Calculated properties

formula; case; functional; remark; result
perovskite CaTiO3 with 3 Hf for Ti in 8 formula units; one quasi-random cell, stress-free, space group P1, pseudocubic axes a ≤ b ≤ c; PBEsol on r2SCAN+rVV10 geometries; not checked against measurements; "avg. Ca Born effective charge (BEC, aa component) 2.40 e; avg. Ca Born effective charge (BEC, bb component) 2.46 e; site-averaged BEC of Ca along c 2.44 e; avg. Hf Born effective charge (BEC, aa component) 5.80 e; avg. Hf Born effective charge (BEC, bb component) 6.34 e; site-averaged BEC of Hf along c 5.92 e"
perovskite CaTiO3 with 1 Mg for Ti and 1 O vacancy in 8 formula units; lowest arrangement found, stress-free, space group P1, pseudocubic axes a ≤ b ≤ c; PBEsol on r2SCAN+rVV10 geometries; not checked against measurements; "avg. Ca Born effective charge (BEC, aa component) 2.37 e; avg. Ca Born effective charge (BEC, bb component) 2.54 e; site-averaged BEC of Ca along c 2.39 e; avg. Ti Born effective charge (BEC, aa component) 6.40 e; avg. Ti Born effective charge (BEC, bb component) 6.15 e; site-averaged BEC of Ti along c 6.34 e"
perovskite CaTiO3; (111) film clamped to the lattice of SrRuO3, space group Pc, pseudocubic axes a ≤ b ≤ c; PBEsol on r2SCAN+rVV10 geometries; not checked against measurements; "avg. Ca Born effective charge (BEC, aa component) 2.45 e; avg. Ca Born effective charge (BEC, bb component) 2.45 e; site-averaged BEC of Ca along c 2.44 e; avg. Ti Born effective charge (BEC, aa component) 6.61 e; avg. Ti Born effective charge (BEC, bb component) 6.61 e; site-averaged BEC of Ti along c 6.33 e"
perovskite CaTiO3; (001) film clamped to the lattice of SrVO3, space group P21/m, pseudocubic axes a ≤ b; PBEsol on r2SCAN+rVV10 geometries; not checked against measurements; "avg. Ca Born effective charge (BEC, aa component) 2.42 e; avg. Ca Born effective charge (BEC, bb component) 2.45 e; site-averaged BEC of Ca along c 2.45 e; avg. Ti Born effective charge (BEC, aa component) 7.00 e; avg. Ti Born effective charge (BEC, bb component) 6.97 e; site-averaged BEC of Ti along c 7.00 e"
perovskite-phase CaZrO3; Pnma, stress-free, axes apc ≤ bpc ≤ cpc; PBEsol on r2SCAN+rVV10 geometries; not checked against measurements; "avg. Ca Born effective charge (BEC, aa component) 2.35 e; avg. Ca Born effective charge (BEC, bb component) 2.45 e; site-averaged BEC of Ca along c 2.45 e; avg. Zr Born effective charge (BEC, aa component) 5.74 e; avg. Zr Born effective charge (BEC, bb component) 5.85 e; site-averaged BEC of Zr along c 5.85 e"
CaTiO3 (perovskite, 8 f.u. cell, 3 Y in place of Ca, 3 Al in place of Ti); space group P1, single quasi-random configuration, relaxed stress-free cell, referred to pseudocubic axes a ≤ b ≤ c; PBEsol on r2SCAN+rVV10 geometries; not checked against measurements; "avg. Ca Born effective charge (BEC, aa component) 2.45 e; avg. Ca Born effective charge (BEC, bb component) 2.50 e; site-averaged BEC of Ca along c 2.57 e; avg. Y Born effective charge (BEC, aa component) 3.79 e; avg. Y Born effective charge (BEC, bb component) 3.93 e; site-averaged BEC of Y along c 3.83 e"
CaTiO3 (perovskite, 8 f.u. cell, 4 La in place of Ca, 4 Ga in place of Ti); space group P1, single quasi-random configuration, relaxed stress-free cell, referred to pseudocubic axes a ≤ b ≤ c; PBEsol on r2SCAN+rVV10 geometries; not checked against measurements; "avg. Ca Born effective charge (BEC, aa component) 2.49 e; avg. Ca Born effective charge (BEC, bb component) 2.57 e; site-averaged BEC of Ca along c 2.73 e; avg. La Born effective charge (BEC, aa component) 4.23 e; avg. La Born effective charge (BEC, bb component) 4.11 e; site-averaged BEC of La along c 4.19 e"
perovskite CaTiO3 with 2 N for O and 1 O vacancy in 8 formula units; lowest arrangement found, stress-free, space group P1, pseudocubic axes a ≤ b ≤ c; PBEsol on r2SCAN+rVV10 geometries; not checked against measurements; "avg. Ca Born effective charge (BEC, aa component) 2.42 e; avg. Ca Born effective charge (BEC, bb component) 2.39 e; site-averaged BEC of Ca along c 2.53 e; avg. Ti Born effective charge (BEC, aa component) 6.44 e; avg. Ti Born effective charge (BEC, bb component) 6.59 e; site-averaged BEC of Ti along c 6.02 e"
perovskite CaTiO3 with 1 Sc_Ti and 1 Ta_Ti substitutions in 8 formula units; most favorable arrangement found, cell and ions relaxed, space group P1, referred to pseudo-cubic axes a ≤ b ≤ c; PBEsol on r2SCAN+rVV10 geometries; not checked against measurements; "avg. Ca Born effective charge (BEC, aa component) 2.41 e; avg. Ca Born effective charge (BEC, bb component) 2.44 e; site-averaged BEC of Ca along c 2.48 e; avg. Ti Born effective charge (BEC, aa component) 6.58 e; avg. Ti Born effective charge (BEC, bb component) 6.50 e; site-averaged BEC of Ti along c 6.54 e"
perovskite CaTiO3 with 7 Ti replaced by Sn in a supercell of 8 formula units; single SQS cell, stress σ = 0, SG P-1, pseudocubic setting with a ≤ b ≤ c; PBEsol on r2SCAN+rVV10 geometries; not checked against measurements; "avg. Ca Born effective charge (BEC, aa component) 2.38 e; avg. Ca Born effective charge (BEC, bb component) 2.49 e; site-averaged BEC of Ca along c 2.46 e; avg. Sn Born effective charge (BEC, aa component) 4.30 e; avg. Sn Born effective charge (BEC, bb component) 4.33 e; site-averaged BEC of Sn along c 4.33 e"
Ruddlesden-Popper Ca2TiO4; stress-free, space group Pbca, the ideal Ruddlesden-Popper cell's axes a ≤ b; PBEsol on r2SCAN+rVV10 geometries; not checked against measurements; "avg. Ca Born effective charge (BEC, aa component) 2.32 e; avg. Ca Born effective charge (BEC, bb component) 2.32 e; site-averaged BEC of Ca along c 2.68 e; avg. Ti Born effective charge (BEC, aa component) 6.83 e; avg. Ti Born effective charge (BEC, bb component) 6.83 e; site-averaged BEC of Ti along c 5.21 e"
perovskite-phase CaHfO3; Pnma phase, (001) film biaxially strained by 0%, pseudocubic setting with a ≤ b; PBEsol on r2SCAN+rVV10 geometries; "not checked against measurements; functionals give different space groups"; "avg. Ca Born effective charge (BEC, aa component) 2.45 e; avg. Ca Born effective charge (BEC, bb component) 2.36 e; site-averaged BEC of Ca along c 2.45 e; avg. Hf Born effective charge (BEC, aa component) 5.63 e; avg. Hf Born effective charge (BEC, bb component) 5.55 e; site-averaged BEC of Hf along c 5.63 e"